AlGaN<sub>2</sub> [P3m1], (11-20) face, d<sub>slab</sub> = 4.7 Å by r²SCAN -> electron affinity (EA) 3.65 eV
LiCaSn [P-6m2], (11-20) face, d<sub>slab</sub> = 9.7 Å by WC -> electron affinity (EA) 2.99 eV
BaCoTe2O8 [C2/m], (100) surface, 8.5 Å film by HSE06 -> ionization potential (IP) 7.15 eV
PtNi2Al3 [Pmmm], In substituting for Al (next to 6 Al, 6 Ni and 2 Pt), 1 in 12 by r²SCAN -> substitution energy E<sub>sub</sub> 1.45 eV
Sc<sub>2</sub>SbAsO<sub>6</sub> [Pm] by MACE-MPA-0+D3(BJ) (machine-learned potential) -> energy of mixing ΔE<sub>mix</sub> (reference states: ScAsO<sub>3</sub> and ScSbO<sub>3</sub>, both in space group R3m) 5.459 meV/atom
Ta<sub>2</sub>WC<sub>3</sub> [I4/mmm], (001) face, d<sub>slab</sub> = 13.2 Å by LDA -> workfunction 4.24 eV
Y<sub>3</sub>GaCu<sub>4</sub>O<sub>8</sub> [C2/m] by PBEsol -> energy of mixing ΔE<sub>mix</sub> (reference states: YCuO<sub>2</sub> and GaCuO<sub>2</sub>, both in space group P63/mmc) 65.72 meV/atom
Zr<sub>4</sub>OsRu<sub>3</sub>Fe<sub>4</sub>Sn<sub>4</sub> [P-43m] by PBEsol -> average DOS within approximately ±0.4 eV of the Fermi level 0.357 states/eV per atom, energy of mixing ΔE<sub>mix</sub> (reference states: ZrRuFeSn and ZrOsFeSn, both in space group P-43m) 0.720 meV/atom
Ba<sub>2</sub>YAg<sub>3</sub>Bi<sub>4</sub> [P-4m2], neutral H at an interstitial site, simulation box of 30 atoms by BLYP -> average DOS within approximately ±0.4 eV of the Fermi level 0.314 states/eV per atom
HfTi<sub>2</sub>V<sub>2</sub>N<sub>5</sub> [I4/mmm], (110) face, d<sub>slab</sub> = 8.5 Å by HSE06 -> workfunction 2.75 eV
La<sub>2</sub>Ir<sub>4</sub>GaAs<sub>3</sub> [P-4m2] by r²SCAN -> average DOS within approximately ±0.4 eV of the Fermi level 0.530 states/eV per atom
cubic strontium titanium trioxide by AM05 -> Voigt–Reuss–Hill shear modulus 120.7 GPa, isotropic Young's modulus in the Voigt–Reuss–Hill (VRH) scheme 297.6 GPa, elastic constant C<sub>11</sub> 352.6 GPa, elastic constant C<sub>12</sub> 102.6 GPa, elastic constant C<sub>44</sub> 117.9 GPa, VRH Poisson's ratio 0.233; vs measured: shear modulus 117 GPa (perovskite, isotropic aggregate value), Young's modulus 267 GPa, C11 318.1 GPa (cubic, single crystal), C12 102 GPa (single crystal), C44 123.5 GPa (cubic perovskite, single crystal, 295 K), Poisson's ratio 0.23
Na<sub>2</sub>ZnGe<sub>2</sub>Se<sub>6</sub> [Fmmm], As replacing Se (2-fold site), substitution level 1/24 by HSE06 -> theoretical maximum bandgap in the neighbourhood of the Fermi energy 1.180 eV, theoretical highest occupied to lowest unoccupied eigenvalue gap 1.180 eV, net spin magnetic moment per cell 1 Bohr magnetons, largest local magnetic moment (spin contribution) 0.446 Bohr magnetons; vs measured: undoped Na2ZnGe2Se6 (tetragonal): band gap 2.36 eV
TiTaNi2Al2Si2 [Pmm2] by LDA -> volume per atom 13.2 A^3/atom
Ga<sub>5</sub>Al<sub>3</sub>As<sub>8</sub> [P-4m2], In replacing Ga (site 2 of 2), substitution level 1/20 by HISS -> theoretical maximum bandgap in the neighbourhood of the Fermi energy 2.177 eV, theoretical highest occupied to lowest unoccupied eigenvalue gap 2.177 eV
SrSnP2O8 [P-3] by GW (G0W0@r2SCAN) -> theoretical maximum bandgap in the neighbourhood of the Fermi energy 7.000 eV, theoretical highest occupied to lowest unoccupied eigenvalue gap 7.000 eV; vs measured: SrSnP2O8 (phase not stated): optical gap 3.76 eV (UV absorption edge, UV-Vis absorption)
La<sub>3</sub>ScO<sub>6</sub> [Amm2] by HISS -> theoretical maximum bandgap in the neighbourhood of the Fermi energy 5.768 eV, theoretical highest occupied to lowest unoccupied eigenvalue gap 5.768 eV
Sc2GaAlN4 [I-4], neutral Al vacancy, 32-atom cell, from the pure elements by PBEsol -> formation enthalpy 9.50 eV
Sc<sub>2</sub>SiS [R-3m], (11-20) face, d<sub>slab</sub> = 9.2 Å by r²SCAN -> ⟨d<sub>NN</sub>⟩ 2.614 angstrom, geometric slab thickness excluding atomic radii 7.938 angstrom, minimum interatomic distance 2.556 angstrom
SrZrPdTe<sub>3</sub> [P2<sub>1</sub>/m], (010) face, d<sub>slab</sub> = 8.2 Å by r²SCAN -> theoretical energy band gap 0.80 eV
SrPtH4 [Immm] by r²SCAN -> volume per atom 12.3 A^3/atom
Ti6NbMoC4 [R3m], Pb substituting for Ti (site 1 of 2), 1 in 12 by SCAN+rVV10 (remark: doubtful: it includes the strain energy of another functional's geometry) -> substitution energy E<sub>sub</sub> 3.43 eV
Na<sub>2</sub>YAgI<sub>6</sub> [R3], neutral missing I atom (4-fold site), simulation box of 30 atoms by r²SCAN -> mean outward displacement of first-shell atoms from the defect site -1.502 angstrom, largest displacement of a host atom 2.048 angstrom
Pb<sub>7</sub>S<sub>6</sub>Te [R-3m] by HSE06 -> theoretical maximum bandgap in the neighbourhood of the Fermi energy 0.853 eV, theoretical highest occupied to lowest unoccupied eigenvalue gap 0.853 eV
Ga<sub>7</sub>N<sub>3</sub>As<sub>4</sub> [R3] by HSE06 -> a-axis lattice constant 9.605 angstrom, cell parameter along the c axis 8.937 angstrom, ρ 5.789 g/cc, ⟨d<sub>NN</sub>⟩ 2.138 angstrom, As–neighbour distance averaged over the 4 closest atoms 2.420 angstrom
Ti<sub>4</sub>TaAl<sub>5</sub> [P4/mmm], Ga replacing Al (site 2 of 3), substitution level 1/20 by r2SCAN+SOC -> average DOS within approximately ±0.4 eV of the Fermi level 0.729 states/eV per atom
Fe<sub>2</sub>TlSe<sub>2</sub> [I4/mmm], (100) face, d<sub>slab</sub> = 7.2 Å by PBEsol -> magnetic moment 1.14 Bohr magnetons per atom
Y<sub>3</sub>PdIn<sub>2</sub>Al<sub>3</sub> [P31m], neutral Pd-on-Y antisite, 27-atom supercell, referenced to the pure elements by PBEsol -> formation enthalpy 2.01 eV
Ni2Zn2Ge [P-3m1] by BEEF-vdW (remark: doubtful: it includes the strain energy of another functional's geometry) -> ΔE<sub>f</sub> -0.19 eV/atom
Zr<sub>2</sub>Ti<sub>2</sub>Fe<sub>2</sub>As<sub>3</sub> [Amm2] by HSE06 -> volume per atom 15.1 A^3/atom
PbMn<sub>2</sub>Br<sub>6</sub> [C2/m], 2D sheet, 1-layer-thick film by HSE06+D3(BJ) -> magnetic moment 1.11 Bohr magnetons per atom
HfZr<sub>5</sub>Al<sub>6</sub> [C2/m], middle pair by BEEF-vdW (remark: doubtful: it includes the strain energy of another functional's geometry) -> pairwise interaction energy ΔE<sub>int</sub> (positive = repulsive) -0.005 eV